Computed values

Within r2SCAN, interstitial O at the asymmetric 53° grain boundary (12 -10 -2 3)/(-4 -6 10 13) in hcp Ru (site ranked 83 of 161 from the most stable by a learned potential, 0.77 solute atoms per nm²) (remark: not checked against measurements) is found to have a segregation energy, E_seg = E(segregated) − E(most stable site in bulk Ru) of -0.94 eV.